{"compound": "H|Ge3|Cl at +1% strain with 16.5×10¹² holes per cm²", "method": "VASP (PBE, rigid bands)", "electric-field-induced band gap shift [meV]": -65}
{"compound": "AcNiAl", "space_group": "P-62m", "method": "DFT (r2SCAN)", "volume [Å³/atom]": 21.9}
{"compound": "SmPtAgSn2", "space_group": "P4/nmm", "method": "DFT (r2SCAN)", "ρ [g/cm³]": 10.11, "energy relative to competing phases [meV per atom]": 22, "density of states at the Fermi level [per eV per atom]": 0.33}
{"compound": "InAs–GaAs alloy (47% GaAs) doped with Mg to 10^16.1 cm⁻³, grown at 750 °C, anion share 0.2 and a hydrogen partial pressure of 10^−1 bar, with a post-growth anneal at 400 °C", "method": "VASP (PBEsol)", "log10 of the free hole concentration p in cm⁻³": 18.05, "acceptor energy level [eV]": 0.0173, "chemical potential excess over saturation [eV]": -0.892}